Computed values

the aqueous equilibrium [RhCl(H2O)5]²⁺ ⇌ [RhCl(OH)(H2O)4]⁺ + H⁺ | LC-ωPBE-D3(BJ)/SMD//B3LYP-D4 with no outer waters and a literature proton hydration energy (remark: the same calculation in ωB97M-V/SMD missed its lab check; the method's mean absolute error on like measurements is 4.1 log units) | pKa at 25 °C 0.5
ZnO (P63mc) with Ti on 1.39% of the Zn sites (5.9×10²⁰ cm⁻³), periodic array of neutral dopants, at the undoped r2SCAN lattice, no spin-orbit coupling | r²SCAN (remark: the same calculation in HSE06 missed its lab check) | theoretical change in the band gap on doping (between the host-like band edges) -0.009 eV
Zr_Si defect 2.5 Å beneath the Ni/Si-terminated (111) surface of NiSi, unit cell with b < a < c | RPBE on rescaled rev-vdW-DF2 geometries (remark: the same calculation in rev-vdW-DF2 missed its lab check on pure metals; a whole plane shifted sideways, so it may depend on the slab's size) | substitution energy (Zr taken from solid Zr, Si returned to solid Si) 0.04 eV | segregation energy (from the like site 4.9 Å deep, negative if this site is favored) -0.54 eV
amorphous In2O3, O atom (bonded to 3 In at 2.03 to 2.17 Å), defect-free, quenched sample 7 | r²SCAN (remark: such values missed their lab check; a learned potential made the glass; the sign means little, as η is near 1) | quadrupole coupling C_Q of ¹⁷O -3.28 MHz | field-gradient asymmetry η 0.95
Si(001)-(2×1):H surface, band of the Si-H stretch of SiH bonded to two Si and Sn (one mode per cell) at the reacting site before the step H* + H* → H2(g) (at neighbouring atoms of two dimers in one row (Si-H and Sn-H)), computational cell 2.4 nm² in area | GGA-PBEsol (remark: not checked against measurements; rough, from few k-points) | infrared intensity (per cell, summed over both in-plane directions) 27 km/mol
4H-carborundum (P6₃mc), scandium–scandium defect pair (Sc_Si–Sc_Si), Si(k) and Si(k) sites, total magnetization 1 μ_B (q = -1) and 0 μ_B (q = -2) | HSE (remark: the pair isn't bound at some charges) | mass-weighted displacement ΔQ between the charge states (-1/-2) 0.85 amu^½ Å | largest displacement of an atom between the charge states (-1/-2) 0.08 Å
polar orthorhombic (Pca21) HfO2 with La on 3.12% of the cation sites, Y on 3.12% of the cation sites and compensating vacancies on 1.56% of the O sites, stress-free, one quasi-random Hf30LaYO63 cell | HSE (remark: not checked against measurements) | lattice constant a 5.264 Å | lattice constant b 5.052 Å | lattice constant c 5.096 Å
orthorhombic titanium monosilicide (Pnma), one I atom captured by the Si monovacancy, iodine with 7 Ti and 3 Si in its coordination shell | r²SCAN (remark: rough, from a coarse k-mesh) | relaxation volume 12.2 Å³
nitrided SiO₂/4H-SiC (polar faces), Si atom (bonded to 4 O at 1.56 to 1.83 Å; 2.9 Å from the defect's centre; 3.4 Å into the amorphous SiO2 from the interface at the C face (000-1) of 4H-SiC) at an O vacancy (charge +2; 4.3 Å into the amorphous SiO2 from the interface at the C face (000-1) of 4H-SiC) in a stack | HSE (remark: one small model of the interface; atoms move off their sites) | intrinsic-atomic-orbital (IAO) charge of Si (ground state) 1.86 e
wet-etch step in which aqueous OH⁻ breaks the Ti-O bond of the TiO₂ cluster model Ti(OH)₃-OTi(OH)₃, microsolvated by 4 additional H2O, c(etchant) = 1 mol/L, bond hydrolysis | ωB97M-V/C-PCM//B3LYP-D4 (remark: this method missed its lab check; includes the metal's uptake of water; the metal may hold too few waters; forms with a further bridge, which can be much lower, were left out) | Gibbs energy of the reactant complex relative to the separated reactants (25 °C) -57.9 kJ/mol | Gibbs energy of the transition state relative to the separated reactants (Ti-O breaks, 25 °C) -20.9 kJ/mol | Gibbs energy of the product complex relative to the separated reactants (25 °C) -24.4 kJ/mol
amorphous InGaZnO4 (cooled at 3 K/ps), O atom (neighbours Zn at 2.06 Å (which has 4 O), In at 2.11 Å (6 O), In at 2.23 Å (6 O), In at 2.29 Å (6 O)), defect-free, quenched sample 8, 1 eV broadening, energy scale calibrated to ZnO's measured peak | LAK with a full core hole on r2SCAN geometries (remark: not checked against measurements; a learned potential made the glass) | peak cross-section of the O K-edge absorption (1st of 4 peaks) 1.04 Mb | peak cross-section of the O K-edge absorption (2nd of 4 peaks) 0.68 Mb | peak cross-section of the O K-edge absorption (3rd of 4 peaks) 0.69 Mb | peak cross-section of the O K-edge absorption (4th of 4 peaks) 0.37 Mb
α-quartz SiO2(10-10) with 7.6 vicinal silanols per nm², after adsorbing 6.1 HF per nm², periodic surface cell, 1.31 nm² in area | r2SCAN+rVV10 | shift of the vacuum level from the unmodified surface (against the potential deep in the slab) 0.20 eV